## RuIn$_2$ (space group P4/mmm, tetragonal)
HSE results
calculated band gap E$_g$: 0.0 eV

## LaCr$_4$Al$_8$ (space group I4/mmm, tetragonal)
r²SCAN results
unscreened plasma frequency: 2.02 eV
rms Fermi velocity ⟨v_F²⟩^(1/2): 3.26 ×10⁵ m/s
product of resistivity and mean free path: 40.6 ×10⁻¹⁶ Ω m²
lowest free-carrier plasma energy: 1.63 eV
Drude plasma energy (maximum over directions): 2.19 eV
ρλ product along the best axis: 34.2 ×10⁻¹⁶ Ω m²

## NbRh$_4$Pt$_2$ (space group P1, triclinic)
r²SCAN results
average Bader charge of Nb: 1.57 e
average Bader charge of Rh: -0.17 e
average Bader charge of Pt: -0.45 e

## C$_6$H$_6$CdCl$_2$N$_4$ (space group P2$_1$/c, monoclinic)
r2SCAN+SOC results
r2SCAN band gap with spin-orbit coupling: 3.46 eV

## Sr$_4$Pd$_3$Si (space group Pmm2, orthorhombic)
r²SCAN results
DOS at the Fermi level: 0.45 per eV per atom

## RuOF2 (space group Pca21)
HSE results
calculated band gap E$_g$: 2.2 eV

## BiAsO$_3$ (space group P2$_1$/c, monoclinic)
r²SCAN results
magnitude of e²qQ/h at the As site: 186 MHz
highest As NQR frequency: 93.7 MHz

## BaPd$_3$P$_2$ (space group C2/m, monoclinic)
r²SCAN results
Ba 5d PDOS at E$_F$ (states/eV/Ba atom): 0.34
Pd 4d PDOS at E$_F$ (states/eV/Pd atom): 0.39
P 3p PDOS at E$_F$ (states/eV/P atom): 0.60

## AgBi$_2$Cl$_8$ (space group P$\bar{1}$, triclinic)
r2SCAN+rVV10 results
bulk modulus K: 11 GPa

## Cs3Li2PbF9 (space group P-3m1)
r²SCAN results
energy separation between the two highest valence bands: 0.00 eV

## Zr$_2$Pt$_3$Ga$_5$ (space group Cmc2$_1$, orthorhombic)
r²SCAN results
worst-axis ρ$_{0λ}$: 66.3 ×10⁻¹⁶ Ω m²

## CsKSnO$_3$ (space group Cmcm, orthorhombic)
r²SCAN results
effective mass of electrons: 0.44 m₀

## Ba$_3$Zn$_4$Ga$_2$ (space group C2/m, monoclinic)
r²SCAN results
C46: -0.6 GPa

## Y$_2$CuS$_4$ (space group P2$_1$/c, monoclinic)
r²SCAN results
energy above the convex hull: 60 meV/atom
cohesive energy: 5.17 eV/atom
mass density: 4.43 g/cm³

## K3Mg2US6 (space group C2/m)
HSE results
calculated lowest direct bandgap: 2.94 eV

## CaPt$_2$Si (space group P6$_2$22, hexagonal)
r²SCAN results
remark: metallic, and in good metals electrons carry most of the heat
bulk modulus divided by modulus of rigidity: 3.55
compressional wave velocity: 4.29 km s⁻¹
transverse speed of sound: 1.94 km s⁻¹
average speed of sound: 2.19 km s⁻¹
Debye temperature (Θ$_D$): 243 K
κ$_{ph}$,min: 0.63 W/(m·K)

## Ga$_2$Se$_5$ (space group I4/m, tetragonal)
r2SCAN+rVV10 results
rate of change of the band gap with pressure: -12.2 meV/GPa
calculated ∂E$_g$/∂(ln V): 0.35 eV
calculated hydrostatic deformation potential of the lowest direct gap (dE/d ln V): -0.18 eV
inverse volume compressibility: 28.7 GPa

## Zr$_2$IrSi$_2$ (space group Immm, orthorhombic)
r²SCAN results
average Bader charge of Zr: 1.52 e
average Bader charge of Ir: -2.19 e
average Bader charge of Si: -0.43 e

## Sr$_3$Rh$_4$Ge$_4$ (space group Immm, orthorhombic)
r²SCAN results
average Bader charge of Sr: 1.39 e
average Bader charge of Rh: -0.80 e
average Bader charge of Ge: -0.24 e

## Ca3Ni2Zn7 (space group R-3m)
r²SCAN results
absorptive part of the interband relative permittivity at 3 eV: 7.1
absorptive part of the interband relative permittivity at 5 eV: 4.7

## CeB$_4$O$_6$(OH)$_2$Cl (space group Cc, monoclinic)
r2SCAN+U results
splitting between the top valence band and the next same-spin band: 0.00 eV
magnitude of the VBM offset between spin channels: 2.11 eV

## MgSnP (space group C2/m, monoclinic)
r2SCAN+rVV10 results
Sn 5s PDOS at E$_F$ (states/eV/Sn atom): 0.00
Sn 5p PDOS at E$_F$ (states/eV/Sn atom): 0.004
P 3p PDOS at E$_F$ (states/eV/P atom): 0.002

## La$_2$Ir$_4$GeSb$_3$ (space group P$\bar{4}$m2, tetragonal)
r²SCAN results
formation energy per atom: -0.8 eV/atom

## BaAu$_{10}$Bi (space group Pmmm, orthorhombic)
r²SCAN results
DOS at the Fermi level: 0.32 per eV per atom